Calculated properties

When BaO₆PbRuSr in No. 82 is calculated with r2SCAN meta-GGA, the theoretical band gap is 0.00 eV.
We ran DFT (PBEsol) on CoNiO₆Ti₂ in No. 146 (+1.5% [0001] uniaxial strain) (remark: doubtful: the gap is so narrow that the bands may be crossed or inverted) and found that its theoretical band gap is 0.14 eV.